Simulation summary

MnAuAl4 (I422) was studied in WC, where its density of states within about 0.2 eV of the Fermi level equals 0.394 states/eV per atom, its spin polarisation near the Fermi level equals 9.03 % and its largest spin moment on one atom equals 2.180 μB.
C1 N3 V4 (Pm-3m) was studied in r2SCAN meta-GGA, where its density of states within about 0.2 eV of the Fermi level equals 0.765 states/eV per atom.
Within r2SCAN meta-GGA, Ca1 La1 Mg4 (F-43m) is found to have a density of states within about 0.2 eV of the Fermi level of 0.588 states/eV per atom.
Experimentally, MgY (Pm-3m) has a shear modulus of 26.8 GPa (Voigt average from measured stiffnesses), a C11 of 53.3 GPa and a C12 of 36.4 GPa. B2 MgY (Pm-3m) was studied in DFT (PBE), where its density of states within about 0.2 eV of the Fermi level equals 1.281 states/eV per atom, its mean Fermi velocity equals 3.075 10⁵ m/s, its shear modulus (Hill average) equals 21.25 GPa, its Young's modulus (Hill average) equals 54.50 GPa, its elastic constant C11 equals 52.97 GPa and its elastic constant C12 equals 36.20 GPa.